With DFT (PBEsol), we obtain for monoclinic NV2W (space group C2/m) a bulk modulus K of 281 GPa.